{"compound": "4H-SiC", "space_group": "P63mc", "system": "P on C's site next to vanadium (V, which isn't a vacancy) on Si's site, 4H polytype, charge +1, spin 1/2, on the quasi-cubic site of C and the quasi-cubic site of Si, about Cs symmetry, nucleus: Si with 4 C at 1.86 to 1.93 Å, 2.69 Å from the atom with the most spin, mean of 2 alike", "method": "PBEsol on HSE06 geometries", "integrated spin magnetization in the atom's Voronoi volume [electrons]": 0.018}
{"compound": "diamond cubic Si", "space_group": "Fd-3m", "system": "Sn on Si's site next to interstitial Co, charge +1, spin 1, about C2v symmetry, nucleus: Si with 4 Si at 2.35 to 2.36 Å, 4.53 Å from the atom with the most spin, mean of 4 alike", "method": "HSE06", "integrated spin magnetization in the atom's Voronoi volume [electrons]": 0.007, "spin-up minus spin-down s occupation in the atom's PAW sphere [electrons]": 0.001, "p-projected spin magnetization within the atom's PAW sphere [electrons]": 0.003}
{"compound": "m-HfO2", "system": "(Cu_i–In_Hf) defect complex, charge -1, spin 1/2, about C1 symmetry, nucleus: Hf with 7 O at 2.08 to 2.30 Å and 1 Cu at 2.58 Å, 2.58 Å from the atom with the most spin", "method": "HSE06", "remark": "this charge is never the stable one", "integrated spin magnetization in the atom's Voronoi volume [electrons]": 0.168, "spin-up minus spin-down s occupation in the atom's PAW sphere [electrons]": 0.002, "p-projected spin magnetization within the atom's PAW sphere [electrons]": 0.005, "d-orbital spin population in the atom's PAW sphere [electrons]": 0.149}
{"compound": "HfZrO4", "space_group": "Pc, monoclinic", "system": "(Vac_O–W_Hf) defect complex, polar orthorhombic phase, Hf and Zr in alternate (001) planes, charge 0, spin 1, on the O site with 2 Hf and 2 Zr at a mean 2.19 Å, about C1 symmetry, nucleus: Zr with 6 O at 2.04 to 2.36 Å, 3.3 Å from the atom with the most spin", "method": "r2SCAN on HSE06 geometries", "integrated spin magnetization in the atom's Voronoi volume [electrons]": -0.001}